[DD-PBE0 on HSE06 geometries] bixbyite In₂O₃, F–F complex (F_{O}–Fᵢ), charge +1, spin 1/2, about C1 symmetry, nucleus: In with 6 O at 2.08 to 2.26 Å, 2.16 Å from the atom with the most spin (remark: the isotropic part lacks core polarization): Fermi contact hyperfine parameter a of ¹¹⁵In = -184 MHz, axial component of the ¹¹⁵In hyperfine tensor, (A∥ − a_iso)/2 = -5.44 MHz
[PBEsol on HSE06 geometries] InGaZnO4 (P2/m), Sn on Ga's site next to interstitial F, Ga and Zn ordered in rows, charge +1, spin 1/2, about Cs symmetry, nucleus: In with 6 O at 2.16 to 2.26 Å, 5.15 Å from the atom with the most spin (remark: the isotropic part lacks core polarization): Fermi contact hyperfine parameter a of ¹¹⁵In = -10.2 MHz, axial component of the ¹¹⁵In hyperfine tensor, (A∥ − a_iso)/2 = 0.15 MHz